{"formula": "a-HfO2 slab with 6.7 surface OH per nm²", "case": "reaction O-H* + ZrCl4 → O-ZrCl3* + HCl at a full inhibitor layer of butanethiol (bound by BuSH + OH* → C4H9S* + H2O; 3.3 per nm²), 1.19 nm² periodic slab, gas held at 10 Pa", "xc": "transition-state theory on ωB97M-V//r²SCAN+rVV10", "remark": "not checked against measurements; from a constrained structure, not a true saddle; one patch of a glass that a learned potential made; with estimated vibrations", "activation energy for reaction out of the adsorbed state from the Arrhenius equation at 250 °C [eV]": 0.90, "log10(k/s⁻¹) from the adsorbed state at 250 °C": 4.4, "log10 of the fraction of impinging molecules that react at 250 °C": 0.0}
{"formula": "a-SiO2 slab with 4.1 surface OH per nm²", "case": "reaction O-[C3H9Si]* + Cu(hfac)2 → O-Cu(hfac)* + [C3H9Si]hfac (Cu(hfac)2 = bis(hexafluoroacetylacetonato)copper) at a full inhibitor layer of (dimethylamino)trimethylsilane (bound by SiMe3(NMe2) + H* → SiC3H9* + C2H7N; 2.8 per nm²), less one molecule per cell,, 1.45 nm² periodic slab, gas held at 10 Pa", "xc": "transition-state theory on ωB97M-V//r²SCAN+rVV10", "remark": "not checked against measurements; from a constrained structure, not a true saddle; one patch of a glass that a learned potential made; the slab has a lower form; with estimated vibrations", "log10 of the net turnover frequency in s⁻¹ at 150 °C, neglecting competing reactions": -14.0, "log10 of the net turnover frequency in s⁻¹ at 250 °C, neglecting competing reactions": -11.8, "log10 of the net turnover frequency in s⁻¹ at 350 °C, neglecting competing reactions": -10.3}
{"formula": "clean tungsten (110) surface", "case": "Hf(NO3)4 adsorbed on a full inhibitor layer of butanethiol (bound by BuSH → C4H9S* + ½ H2; 6.1 per nm²), 1.48 nm² periodic slab, gas held at 10 Pa", "xc": "transition-state theory on rev-vdW-DF2//r²SCAN+rVV10", "remark": "not checked against measurements; the adsorbed precursor is ionized, so this holds only at about one per cell; with estimated vibrations", "log10(equilibrium coverage) of the molecularly adsorbed species at 250 °C, as a fraction of sites and with reactions neglected": -6.7}
{"formula": "clean ruthenium (0001) surface", "case": "reaction Ru(acac)3 → C15H20O6Ru* + H* (by C-H scission; Ru(acac)3 = tris(acetylacetonato)ruthenium) at a full inhibitor layer of acetic acid (bound by AcOH → C2H3O2* + ½ H2; 7.6 per nm²), 1.57 nm² surface unit cell", "xc": "r²SCAN+rVV10", "remark": "not checked against measurements; a higher saddle may lie on the way; the inhibitors move aside, over an unknown barrier", "apparent activation energy relative to the separated reactants [eV]": 2.28, "activation barrier from the adsorbed state [eV]": 2.89, "ΔE‡ shift of the TS level by the inhibitor (inhibited − uninhibited, best site on each) [eV]": 5.90}